Computed values

single Bi atom adsorbed at the B step edge (triangular microfacet) of Ag(111) | transition-state theory on r2SCAN+rVV10 (remark: this method missed its lab check on barriers) | Γ_edge per path for hops along the step foot at 25 °C: 340000 s⁻¹ | Γ_edge per path for hops along the step foot at 100 °C: 6.9e+06 s⁻¹ | Γ_edge per path for hops along the step foot at 250 °C: 2.1e+08 s⁻¹ | Γ_edge per path for hops along the step foot at 400 °C: 1.4e+09 s⁻¹
wurtzite AlN in P6₃mc, no. 186, pair made of a N-site vacancy and an Y substitutional on Al (VN–YAl), charge 0, spin 1/2, about Cs symmetry, nucleus: N with 4 Al at 1.92 to 1.93 Å and 1 Y at 2.85 Å, 2.85 Å from the atom with the most spin | HSE06 | PAW-sphere p spin population of the atom: 0.027 electrons
zinc blende GaAs, pair made of a Ga-on-As antisite and a B substitutional on Ga (GaAs–BGa), charge -1, spin 1/2, about Cs symmetry, nucleus: B with 1 Ga at 2.12 Å and 3 As at 2.15 Å, part of the defect, 2.12 Å from the atom with the most spin | PBEsol on HSE06 geometries | isotropic hyperfine parameter a for ¹¹B: -6.11 MHz | axial part b of the boron-11 hyperfine tensor (where A∥ = a + 2b): -0.22 MHz | C_Q(¹¹B): -1.16 MHz | spin-up minus spin-down electron count in the atom's Voronoi cell: 0.002 electrons
clean W(110) surface, surface W atom (bonded to 10 W, and to 2 C and O of the adsorbate; 0.1 Å above the adsorbate-free surface's top heavy atom) beside the adsorbed product of the step CCTBA → CO* + C11H10Co2O5* (CCTBA dissociates at its Co-C bond), coverage 0.88 per nm² | PBEsol ΔSCF on r2SCAN+rVV10 geometries (remark: its lab check passed, but had no case like this; the product may have lower forms) | BE(W 4f7/2) relative to the Fermi edge with single-line experimental calibration: 31.54 eV | ΔE_B(W 4f7/2) relative to the substrate line: 0.14 eV
amorphous InGaO_x (In/Ga = 1/2), Ga atom (bonded to 4 O; 3.25 Å from the defect) at interstitial H (charge -1; as H on metal; nearest metals In at 1.8 Å, Ga at 1.9 Å, Ga at 2.6 Å, In at 2.7 Å and Ga at 3.2 Å) | r²SCAN (remark: such values missed their lab check; a learned potential made the glass; usually not the lowest form at this charge) | ⁷¹Ga quadrupolar coupling constant C_Q: -9.9 MHz | η (EFG): 0.81
gaseous TeCl(NCO), name: chloro(isocyanato)tellurium | binary-encounter-Bethe (BEB) theory on G0W0 levels//ωB97X-D3(BJ) (remark: not checked against measurements) | electron-impact TICS at 10 eV: 0.308 Å² | electron-impact TICS at 12 eV: 0.798 Å² | electron-impact TICS at 15 eV: 2.30 Å² | electron-impact TICS at 20 eV: 5.09 Å² | electron-impact TICS at 30 eV: 9.00 Å² | electron-impact TICS at 50 eV: 12.1 Å²
amorphous InZnO_x (In/Zn = 1/2), O atom (bonded to 4 Zn at 1.92 to 1.99 Å), defect-free, quenched sample 5 | r2SCAN with semicore states (remark: such values missed their lab check; a learned potential made the glass) | oxygen-17 quadrupolar coupling C_Q: -2.37 MHz
the reaction Ni(iPr-amd)2* → Ni(iPr-amd)* + iPr-amd* on Ni/Si-terminated NiSi(111) precovered with 3.9 I per nm², 1.54 nm² cell, iPr-amd: N,N'-diisopropylacetamidinate | optB88-vdW//rev-vdW-DF2 (remark: the same calculation in rev-vdW-DF2 missed its lab check on clean surfaces' barriers; the surface itself rearranges; the layer rearranges into a higher form than its reference, and a lower one may exist; close to its periodic image, so may depend on the cell's size; the path may rise further; a lower path may have been missed; getting through the layer probably has a higher barrier; only an estimate, as no saddle converged) | forward activation barrier from the adsorbed reactant: 0.42 eV | transition-state level on the energy profile, with the gas-phase reactant as zero: -1.38 eV